compound  space group  system  theory  remark  E_form [eV]
ZrTiAs2  R3m  neutral Zr-on-As antisite (6-fold site), 28-atom cell, from the pure elements  SevenNet-0 (machine-learned potential)  -  3.56
Pd4Cu3As  I4/mmm  neutral Pd-on-Cu antisite (next to 1 As, 5 Cu and 8 Pd), 32-atom cell, from the pure elements  PBEsol  -  0.13
H3 Li1 O6 Se2  Pc  neutral v_O center (site 3 of 6), 48-site supercell, all Δμ = 0 relative to the elemental phases  r²SCAN+D4  -  2.29
Al2 As3 B1  I-4m2  neutral v_B center, 30-site supercell, all Δμ = 0 relative to the elemental phases  PBEsol  -  0.96
Cu1 Ga1 Mg3 Y3 Zn1  P3  neutral Cᵢ center, 27-site supercell, all Δμ = 0 relative to the elemental phases  TM  doubtful: it includes the strain energy of another functional's geometry  0.36
Au3 Ba1 Bi3  P6₃/m  neutral Ba_Bi center, 28-site supercell, all Δμ = 0 relative to the elemental phases  PET-OMat-S (machine-learned potential)  -  -1.42
C3 Hf1 Ta1 V1  P3m1  neutral Va_V center (site 1 of 2), 48-site supercell, all Δμ = 0 relative to the elemental phases  PBEsol  -  5.91
Ag1 Pd8 Zn2  C2/m  neutral Ag_Pd center (site 1 of 4), 33-site supercell, all Δμ = 0 relative to the elemental phases  PBEsol  -  0.12
Co3 Ir1 Mo1 Ni3  P-4m2  neutral Ir_Ni center (next to 4 Co, 4 Ir and 4 Ni), 32-site supercell, all Δμ = 0 relative to the elemental phases  PBEsol  -  -0.01
Pt1 Rh1 Y1  Imma  neutral Y_Pt center, 36-site supercell, all Δμ = 0 relative to the elemental phases  HSE06  doubtful: it includes the strain energy of another functional's geometry  1.72
As4 Mo1 P4 Ta3  Cm  neutral v_As center (site 2 of 4), 36-site supercell, all Δμ = 0 relative to the elemental phases  r2SCAN  -  1.40
Ge2 Nb2 Sc1 Y1  P4mm  neutral Sc_Y center, 24-site supercell, all Δμ = 0 relative to the elemental phases  PBEsol  -  0.05
Ag2 Pt3  R-3m  neutral v_Ag center, 35-atom host supercell, Pt-rich regime  PBEsol  -  1.04
Sc4Ru3Pd  P4/mmm  neutral Ru vacancy (site 2 of 3), 32-atom cell, from the pure elements  PET-MAD-S 1.6 (machine-learned potential)  -  0.91
As4 Ca3 P2 Sr3  P-62m  neutral v_P center, 36-site supercell, all Δμ = 0 relative to the elemental phases  MACE-MPA-0 (machine-learned potential)  -  1.76
Au3 In3 Pd1 Sn3  P3m1  neutral v_Au center (next to 1 Au, 1 In and 6 Sn), 30-site supercell, all Δμ = 0 relative to the elemental phases  r²SCAN+rVV10  -  1.06
Ge13 Sn1  P1  neutral Geᵢ center, 28-atom host supercell, Sn-rich regime  PBEsol  doubtful: this method may have relaxed the cell to another structure than the given one  2.98
Ta2WVS8  P3m1  neutral S vacancy (site 5 of 8), 36-atom cell, from the pure elements  MACE-MPA-0 (machine-learned potential)  doubtful: it includes the strain energy of another functional's geometry  0.77
ordered Mg₀.₅Zn₀.₅Te  Pnma  neutral v_Te center (next to 1 Mg and 3 Zn), 32-site supercell, all Δμ = 0 relative to the elemental phases  r2SCAN  -  3.02
Cd3 Hg3 S2 Te4  Pm  neutral Cuᵢ center, 24-site supercell, all Δμ = 0 relative to the elemental phases  LDA  doubtful: it includes the strain energy of another functional's geometry  0.97
Ag7 Sn1  Fm-3m  neutral v_Sn center, 32-atom host supercell, Sn-rich regime  LDA  doubtful: it includes the strain energy of another functional's geometry  2.00
ordered CdS₀.₈₇₅Se₀.₁₂₅  Pmm2  neutral S_Cd center (site 5 of 6), 32-site supercell, all Δμ = 0 relative to the elemental phases  vdW-DF-cx  doubtful: it includes the strain energy of another functional's geometry  2.84
Ge4 Rh5 Sr2  Fmmm  neutral v_Ge center, 33-site supercell, all Δμ = 0 relative to the elemental phases  PBEsol  -  2.76
Ag2 Li1 Nb1 Se4  P-42m  neutral Se_Nb center, 32-site supercell, all Δμ = 0 relative to the elemental phases  PBEsol  -  5.14